Computed values

| Compound | Symmetry | Functional | Longitudinal speed of sound in a polycrystal [km/s] | Transverse speed of sound in a polycrystal [km/s] | Elastic Debye temperature [K] |
|---|---|---|---|---|---|
| orthorhombic Mg2La3Sn | No. 65 | PBEsol | 3.498 | 1.853 | 199.6 |
| monoclinic ordered ZnSe0.5S0.25Te0.25 | No. 8 | PBEsol | 4.340 | 2.289 | 268.4 |
| tetragonal CsNaLiTaS4 | No. 82 | PBEsol | 3.200 | 1.628 | 181.3 |
| monoclinic In3SiCN3 | No. 6 | PBEsol | 6.279 | 3.405 | 471.8 |